First-principles data

harmonic transition-state theory on r2SCAN+rVV10//rev-vdW-DF2 run on reaction TiCpCl3* → Ti(cyclo[CCHCHCHCH])Cl3* + H* on Si-terminated C54-TiSi2(111) precovered with 8.8 Cl per nm², A = 1.36 nm² (remark: the same calculation in rev-vdW-DF2 missed its lab check on clean surfaces' barriers; the surface itself rearranges; the layer rearranges into a lower form than its reference; the barrier may be too high, as the path starts above the reactants' lowest state; counts from the reactant's rearranged layer; the top may be too high, as its layer is in a higher form than the reactant's; the search may have missed a lower arrangement of the layer; may include a further rebuilding of the surface; may be too fast, as any rise to the separated fragments isn't counted) finished: log10 k_fwd (s⁻¹) at 200 °C = -15.4, log10 k_fwd (s⁻¹) at 300 °C = -10.6, log10 k_fwd (s⁻¹) at 400 °C = -7.2
ωB97M-V//ωB97X-D3(BJ) run on gas-phase dissociative electron attachment e⁻ + ReO2Me → Re(O)Me⁻ + O (remark: not checked against measurements; a ground state's spin is unsure) finished: Eth (thermochemical, 0 K) = 5.60 eV
r²SCAN run on NiAl [Pm-3m], Br trapped at a vacancy of Al, Br next to 8 Ni and 6 Al finished: shortest Br-Ni interatomic distance = 2.59 angstrom, shortest Br-Al interatomic distance = 2.93 angstrom, d(Br–V_Al) with the vacancy at the nearest ideal Al site = 0.00 angstrom
ωB97M-V//ωB97X-D3(BJ) run on the gas-phase dissociation WBr3⁻ → WBr2 + Br⁻ (remark: not checked against measurements) finished: dissociation energy D_0 = 2.60 eV
scalar-relativistic CCSD(T) run on an isolated pair of neutral Li and Cu atoms, lowest electronic state found, relative to the separate atoms (remark: not checked against measurements) finished: E_int at R = 0.7 Å = 64.13 eV, E_int at R = 0.8 Å = 37.68 eV, E_int at R = 0.9 Å = 22.50 eV, E_int at R = 1 Å = 13.70 eV, E_int at R = 1.1 Å = 8.447 eV, E_int at R = 1.2 Å = 5.164 eV
HSE run on N-decorated O vacancy near the interface of amorphous Al₂O₃ on amorphous InGaZnO₄, 1.5 Å into the a-InGaZnO₄ from interface 1 (remark: one site in one model; the glass itself may hold the carrier; this method missed its lab check) finished: defect level (+2/+1) above EV of a-InGaZnO₄ = 1.88 eV
ωB97M-V/C-PCM//B3LYP-D4 with no outer waters run on displacement of 2 H₂O from [Pd(H₂O)₄]²⁺(aq) by C₅H₇O₂⁻(aq) to form [Pd(C₅H₇O₂)(H₂O)₂]⁺(aq), ligand, in any protonation state: acetylacetonate (remark: the same calculation in ωB97M-V/SMD missed its lab check; a structure keeps a stray imaginary mode) finished: decadic logarithm of the complexation constant at 25 °C = 35.6
BEEF-vdW on rescaled rev-vdW-DF2 geometries run on Ti in place of one Si atom in the top plane of the Mo/Si-terminated tetragonal MoSi2(110) surface (remark: the same calculation in rev-vdW-DF2 missed its lab check on pure metals) finished: substitutional formation energy E_form (Ti supplied by solid titanium, Si removed to solid silicon) = -0.39 eV, solute segregation energy (zero at the corresponding site 4.5 Å deep, negative where this site is more stable) = -1.27 eV
HSE06 ΔSCF on r2SCAN geometries run on amorphous In-Ga-Zn oxide (In:Ga:Zn = 4:2:3), In atom (with a share of the trapped electrons; neighbours O at 2.10, 2.11 and 2.16 Å; nearest metal Zn at 2.65 Å; 2.86 Å from the defect) at interstitial H (charge -1; as a hydroxyl; nearest metals In at 2.6 Å, In at 2.8 Å, Zn at 2.8 Å, In at 2.9 Å and Zn at 3.0 Å) (remark: not checked against measurements; a learned potential made the glass; it may ionize in a larger cell; metals trap two of the electrons, and in HSE06 such forms are almost never as stable as charge +1; without the cell's charged background, about 0.2 eV higher per unit of positive charge) finished: In 3d chemical shift in binding energy, referenced to the average of all In sites in the defect-free film = -0.90 eV
ωB97M-V//PBE0-D3(BJ) run on gaseous AlI3, 10 Pa in 100 Pa N₂ (remark: not checked against measurements) finished: log10 f_monomer at equilibrium, formula-unit basis, 100 °C = -0.8, log10 f_monomer at equilibrium, formula-unit basis, 200 °C = 0.0, log10 f_monomer at equilibrium, formula-unit basis, 300 °C = 0.0, log10 f_monomer at equilibrium, formula-unit basis, 400 °C = 0.0
r²SCAN run on non-crystalline In–Ga–Zn oxide with [In]:[Ga]:[Zn] = 2:1:1, O atom (bonded to 2 In and 1 Ga; 2.73 Å from the defect) at interstitial H (charge -1; as H on metal; nearest metals Ga at 1.6 Å, In at 2.1 Å, Ga at 2.9 Å, Ga at 3.3 Å and Ga at 3.7 Å) (remark: not checked against measurements; a learned potential made the glass; usually not the lowest form at this charge; includes a lasting rearrangement of the glass; without the cell's charged background, about 0.2 eV higher per unit of positive charge; with the core hole its sign may differ) finished: initial-state O 1s core-level shift (CLS) from the mean O binding energy in the defect-free film = 0.27 eV, O 1s BE shift (initial state only, same atom, defective minus pristine) = -0.11 eV
ωB97M-V/C-PCM//B3LYP-D4 run on hydrolysis of the Al–O bond in the Al₂O₃ cluster model Al(OH)₂(H₂O)-OAl(OH)₂(H₂O) by H2O in aqueous solution, neat H₂O, hydrolytic route, 3 added explicit H₂O (remark: this method missed its lab check; includes the metal's uptake of water; the metal may hold too few waters; forms with a further bridge, which can be much lower, were left out) finished: Gibbs energy change ΔG for forming the prereaction complex from the separated reactants at 25 °C = -19.7 kJ/mol, G(TS) − ΣG(isolated reactants) for Al–O bond cleavage at 25 °C = 11.2 kJ/mol, product-complex free energy at 25 °C, referenced to the free reactants = -6.1 kJ/mol
harmonic transition-state theory on r2SCAN+rVV10//rev-vdW-DF2 run on the reaction NH* → H* + N* on N-terminated ε-TaN(10-11) (remark: the same calculation in rev-vdW-DF2 missed its lab check on barriers) finished: log10 k_fwd (s⁻¹) at 200 °C = -3.1, log10 k_fwd (s⁻¹) at 300 °C = -0.3, log10 k_fwd (s⁻¹) at 400 °C = 1.6, log₁₀(k_−1/s⁻¹), reverse step, per site with θ = 1 for each reacting adsorbate, T = 300 °C = -1.3
ωB97X-D3(BJ) run on gaseous Zr(MeCp)2Me, name: methylbis(methylcyclopentadienyl)zirconium finished: shortest distance from the central zirconium atom to a ligand carbon atom = 2.280 angstrom, longest Zr(center)–C(ligand) distance = 2.524 angstrom, C-Zr-MeCp angle = 110 degrees, MeCp-Zr-MeCp angle = 140 degrees
a collision-limit estimate on CCSD(T)//PBE0-D3(BJ) run on gas-phase reaction SbH2(NH2) → SbH2 + NH2 (remark: not checked against measurements) finished: log10 of an upper bound on the high-pressure rate constant in s⁻¹ at 200 °C = -10.1, log10 of an upper bound on the high-pressure rate constant in s⁻¹ at 300 °C = -5.3, log10 of an upper bound on the high-pressure rate constant in s⁻¹ at 400 °C = -2.0
transition-state theory on r2SCAN+rVV10 run on bare tungsten(110), SiH3(NSi2H6) adsorbed, at a gas pressure of 10 Pa, in a 1.13 nm² simulation cell finished: log10 of the fractional coverage of physisorbed or chemisorbed intact molecules in equilibrium with the gas at 250 °C, not counting reactions = 0.0